{"formula": "Ga-Zn-O in the amorphous phase (Ga:Zn at. ratio 1:5)", "case": "O atom (bonded to 4 Zn; 2.38 Å from the defect) at an O vacancy (charge +2; the missing O was bonded to 1 Ga and 3 Zn; nearest metals Zn at 1.8 Å, Zn at 2.1 Å, Zn at 2.3 Å, Ga at 2.5 Å and Zn at 3.2 Å)", "xc": "HSE06 on r2SCAN geometries", "remark": "such values missed their lab check; a learned potential made the glass", "¹⁷O QCC (C_Q) [MHz]": -1.59}
{"formula": "bimolecular gas-phase exchange WO(CH3)2F2 + Al(CH3)3 → WO(CH3)3F + Al(CH3)2F", "xc": "ωB97M-V//ωB97X-D3(BJ)", "remark": "not checked against measurements", "TS enthalpy at 298 K relative to separated reactants (singlet pathway, step 2 of 2) [kJ/mol]": -77.4}
{"formula": "transfer of one chlorine atom from IrCl(CO)3* to the surface, leaving Ir(CO)3*, on Al/Ir-terminated IrAl(110) with Ir preadsorbed at an areal density of 15.6 nm⁻²", "case": "in-plane cell area 1.02 nm²", "xc": "harmonic transition-state theory on optB88-vdW//rev-vdW-DF2", "remark": "the same calculation in rev-vdW-DF2 missed its lab check on clean surfaces' barriers; may be too fast, as any rise to the separated fragments isn't counted", "log10 of the reactive uptake coefficient per gas-surface collision at T = 300 °C": 0.0}
{"formula": "In-Ga-Zn oxide (amorphous, 10:1:1 metal atomic ratio)", "case": "O atom (bonded to 3 In and 1 Zn; 3.30 Å from the defect) at interstitial H (charge +1; as a hydroxyl; nearest metals Zn at 2.5 Å, In at 2.7 Å, In at 2.8 Å, In at 2.8 Å and In at 3.4 Å)", "xc": "LAK on r2SCAN geometries", "remark": "such values missed their lab check; a learned potential made the glass", "¹⁷O QCC (C_Q) [MHz]": 2.24}
{"formula": "TiC (titanium monocarbide)", "sg": "No. 225", "case": "vacancy-mediated migration of Ca, Ti-site substitutional–vacancy pair, vacancy also on the Ti site", "xc": "optB86b-vdW on r2SCAN geometries", "remark": "not checked against measurements; an upper bound; a lower path may be missing; activation energies built on it missed their lab check", "migration energy for three-dimensional diffusion [eV]": 4.49, "E_saddle,max (solute hops) − E_min (solute–vacancy pair) [eV]": 4.10}
{"formula": "near-interface V_O at the 4H-SiC(0001)/Al2O3 interface", "case": "depth 0.8 Å in a-Al2O3 from interface 1, on Si-face 4H-SiC (0001)", "xc": "r2SCAN", "remark": "one site in one model; includes a wider rearrangement of the stack; a lower structure may be missing; the same calculation in HSE06 missed its lab check", "position of the +2/0 charge transition level relative to the valence-band maximum of 4H-SiC [eV]": 0.67}
{"formula": "hydroxyl-terminated beta-Ga2O3 (010) surface carrying 5.8 OH/nm² at terminal sites and 5.8 OH/nm² at bridging sites", "case": "C atom (in C4H10GaO; bonded to 2 H, O and C) of the adsorbed product of the step O-GaEt2* + N2O → O-GaEt(OEt)* + N2 (earlier: GaEt3 binds at O-H and loses Et as C2H6), surface concentration Γ = 0.73 nm⁻²", "xc": "PBEsol ΔSCF on r2SCAN+rVV10 geometries", "remark": "not checked against measurements; the product may have lower forms", "C 1s CLS (zero at C attached to 3 H and C in gas-phase Et3Ga) [eV]": 0.90}
{"formula": "precursor complex of the gas-phase O-atom transfer IrCl(CO)2 + N2O → IrOCl(CO)2 + N2", "case": "singlet state", "xc": "PW6B95-D3(BJ)//ωB97X-D3(BJ)", "remark": "not checked against measurements; strong spin-orbit coupling is left out", "enthalpy change from the free reactants at 298 K [kJ/mol]": -42.4}
{"formula": "the aqueous cleavage of the B-O bond of BF2-OSi(OH)3 (a cluster model of borosilicate glass) by F⁻ with NH4⁺", "case": "3 further explicit waters, etchant at 1 mol/L, its parts already together, associative path", "xc": "LC-ωPBE-D3(BJ)/SMD//B3LYP-D4", "remark": "this method missed its lab check; no saddle was found, so a constrained structure stands in for it; in ωB97M-V/SMD it lies below a neighboring minimum, so is no barrier from that side", "ΔG‡(TS1) relative to separated reactants (B–O formation + 2 H transfers, 25 °C) [kJ/mol]": 12.5}
{"formula": "In-Zn-O in the amorphous phase (In:Zn at. ratio 2:1)", "case": "Zn atom (bonded to 4 O at 1.98 to 2.12 Å), pristine structure from quench run 6", "xc": "r2SCAN with semicore states", "remark": "such values missed their lab check; a learned potential made the glass", "⁶⁷Zn quadrupole coupling C_Q (eQV_zz/h) [MHz]": -18.7}
{"formula": "ordered Hf0.5Zr0.5O2", "sg": "No. 7", "case": "native O interstitial, N↑ − N↓ equivalent to 1 μB at q = +1 and 0 μB at q = 0", "xc": "HISS", "remark": "one charge is never the lowest (negative U); the host also self-traps holes; such values missed their lab check", "vertical photoionisation energy for hole release from charge state +1 [eV]": 2.74}
{"formula": "a bilayer of GaSe-type In2SeTe (Se-In-In-Te from the bottom) in AbbA AbbA stacking", "case": "sites lettered from the bottom, anions in capitals", "xc": "rev-vdW-DF2", "remark": "not checked against measurements", "electrostatic potential difference (vacuum above minus vacuum below) [mV]": 597.2}
{"formula": "a single Mn adatom on Ti(0001)", "case": "unreacted with the surface", "xc": "RPBE", "remark": "the same calculation in r2SCAN+rVV10 missed its lab check; the slab's magnetism may be an artefact", "energy gain on adsorption of an isolated atom, E(slab) + E(free atom) − E(adatom/slab) [eV]": 2.79}
{"formula": "(CH3)3CNH2 adsorbed on Ru(0001) precovered with 1.3 dmpd per nm²", "case": "1.59 nm² cell, dmpd: 2,4-dimethylpentadienyl", "xc": "rev-vdW-DF2", "remark": "this method missed its lab check on clean surfaces; the clean surface's cell may differ in width", "change in adsorption energy relative to the clean surface (positive = weaker binding) [eV]": 0.20}
{"formula": "hydroxylated alpha-Al2O3(1-102), 4.1 terminal OH nm⁻² and 4.1 bridging OH nm⁻²", "case": "ordered monolayer of the aminosilane C8H21NSi (O-H* + R-SiMe2(NMe2) → O-SiMe2R* + HNMe2, R = butyl), 2-molecule cell, 2.74 molecules/nm²", "xc": "optB88-vdW on rev-vdW-DF2 geometries", "remark": "this kind of calculation missed its lab check; such changes were mostly too negative", "change in work function after coating, taken as the vacuum-level step with band bending neglected [eV]": 0.22}
{"formula": "the reactant complex of the gas-phase ligand exchange Ta(CH3)3Cl2 + SiH3N(CH3)2 → Ta(N(CH3)2)(CH3)3Cl + SiH3Cl", "case": "singlet", "xc": "r2SCAN-D4//ωB97X-D3(BJ)", "remark": "not checked against measurements", "enthalpy change from the free reactants at 298 K [kJ/mol]": -8.1}
{"formula": "Si (elemental silicon)", "sg": "No. 227", "case": "Hf substituting for Si at the 90° Shockley partial, Burgers vector 1/6⟨112⟩, line along ⟨110⟩, glide plane (111), core structure: glide set, with the double-period reconstruction, one defect per 15.4 Å of line", "xc": "r2SCAN", "shortest interatomic distance from Hf in the bulk crystal (charge state 0) [angstrom]": 2.58, "q_Löwdin(Hf), bulk, defect charge 0 [e]": 0.87, "bulk defect relaxation volume (q = 0) [Å^3]": 14.7}
{"formula": "intermediate species in the vapor-phase ligand exchange of B(CH2CH3)2(CH3) with Zn(C2H5)2 producing B(CH2CH3)3 and Zn(C2H5)(CH3)", "case": "singlet spin state, old bonds retained alongside the new", "xc": "PBE0-D3(BJ)//ωB97X-D3(BJ)", "remark": "not checked against measurements", "enthalpy change from the free reactants at 298 K [kJ/mol]": -7.9}
{"formula": "In-Ga-Zn oxide (amorphous, 2:1:1 metal atomic ratio)", "case": "O atom (of a hydroxyl; neighbours In at 2.13 Å (which has 4 O), In at 2.39 Å (6 O), In at 2.57 Å (6 O); H at 0.968 Å; 0.97 Å from the defect) at interstitial H (charge +1; as a hydroxyl; nearest metals In at 2.6 Å, In at 2.8 Å, In at 2.8 Å, In at 3.0 Å and Ga at 3.1 Å), broadening = 1 eV, energy calibrated to expt. ZnO peak", "xc": "r2SCAN with a full core hole", "remark": "such values missed their lab check; a learned potential made the glass", "onset energy of the oxygen K-edge NEXAFS spectrum at the 0.25 Mb level [eV]": 532.88, "center of gravity of the O K-edge absorption from 528 to 548 eV [eV]": 538.87, "O K-edge XANES peak energy (peak 1 of 2) [eV]": 535.1, "O K-edge NEXAFS peak energy (2nd peak out of 2) [eV]": 541.4}
{"formula": "amorphous SiO2 with an orthorhombic Hf0.5Zr0.5O2(100) overlayer", "case": "Si atom (bonded to 2 O at 1.65 to 1.74 Å, 1 Hf at 2.60 Å and 1 Zr at 2.76 Å; 1.0 Å from the defect's centre; 0.1 Å into the amorphous SiO2 from the interface) at an O vacancy (charge -2; 0.4 Å into the orthorhombic Hf0.5Zr0.5O2 from the interface) in a stack", "xc": "HSE06 ΔSCF", "remark": "atoms' shifts narrowly missed their lab check; one small model of the interface; the alloy is an ordered stand-in; the frozen core made Si's shifts 12% too large in test molecules", "Si 2p BE shift (reference: mean peak position inside the amorphous SiO2, defect absent) [eV]": -4.24}
{"formula": "a bilayer of ZrSSe (Se-Zr-S from the bottom) on HfSe2 sliding from AbC AbC to AbC BcA stacking", "case": "sites lettered from the bottom, anions in capitals, strained to a common lattice", "xc": "HSE06-D3(BJ) on r2SCAN+rVV10 geometries", "remark": "not checked against measurements", "change in the electrostatic potential step (top vacuum minus bottom vacuum) [mV]": 17.5, "2D switchable OOP polarization (half the absolute change in dipole moment per area) [pC/m]": 0.077}
{"formula": "α-cristobalite SiO2(101) surface with 4.9 single silanol groups per nm²", "case": "band of the Mo-Cl stretch of Cl bonded to Mo (one mode per cell) at the reacting site after the step O-MoCl4* + H2O → O-MoCl3(OH)* + HCl (earlier: MoCl5 binds at O-H and loses Cl as HCl), in-plane cell area of 1.6 nm²", "xc": "r2SCAN+rVV10", "remark": "the product may have lower forms", "average length of the stretching bonds [angstrom]": 2.268, "Cartesian interatomic force constant along the bond [eV/Å²]": 13.9}
{"formula": "bare GaN(10-10)", "case": "C atom (bonded to H, N and C; one of 2 alike) of intact adsorbed pyridine, coverage 1.01 per nm²", "xc": "r2SCAN+rVV10", "bond length d(C-H) [angstrom]": 1.09, "bond length d(C-N) [angstrom]": 1.34, "d_C-C [angstrom]": 1.38, "vertical position with respect to the top non-H surface atom prior to adsorption [angstrom]": 2.5}
{"formula": "t-HfO2(100) (space group P42/nmc) between N-terminated TiN(111) electrodes in short circuit", "case": "8 cation planes thick, polar-phase lattice imposed, pseudocubic Miller indices, fourfold axis in the interface plane along the polar phase's long axis, rock-salt TiN strained to the film, atomically sharp single-domain model", "xc": "TASK on r2SCAN+rVV10 geometries", "remark": "the same calculation in HSE06 missed its lab check; an electrode reconstructed", "electron barrier height averaged over both interfaces [eV]": 2.29, "average p-type Schottky barrier height of the two interfaces [eV]": 3.65}